First-principles data

crystal & case & theory & remark & net per-cycle Mo growth at 100 °C [atoms/nm²] \\
\hline
thermal ALD growth of molybdenum on the Mo(321) surface from sequential pulses of Mo((CH$_{3}$)$_{3}$CN)2(N(CH$_{3}$)$_{2}$)2 and then B$_{2}$H$_{6}$ & doses: 10 Pa for 2 s then 100 Pa for 10 s, with 5 s purges & a mean-field microkinetic model on r2SCAN+rVV10//rev-vdW-DF2 (worse than guessing on published processes) & this model missed its lab check; every site acts as a step edge in the model; the model has no sink for the precursor's carbon, so any that stays limits growth; saturation is unsure, as dense layers rebuild the surface; no growth of Mo, with solid BN favoured; that may be false, as this functional puts deposition too far uphill & 0.00 \\